{"compound": "low-density a-InGaZnO₄ model with ρ = 5.53 g·cm⁻³", "system": "O atom (bonded to 1 In, 1 Ga and 1 Zn; 3.22 Å from the defect) at an O vacancy holding one H (charge +1; as H on metal; the missing O was bonded to 2 In and 1 Ga; nearest metals In at 2.1 Å, In at 2.2 Å, Ga at 2.9 Å, Zn at 3.8 Å and Zn at 4.1 Å)", "method": "DFT (r2SCAN)", "remark": "not checked against measurements; a learned potential made the glass; without the cell's charged background, about 0.2 eV higher per unit of positive charge; with the core hole its sign may differ", "initial-state chemical shift of the O 1s binding energy from its mean in the defect-free film [eV]": -0.17, "O 1s BE shift (initial state only, same atom, defective minus pristine) [eV]": 0.01}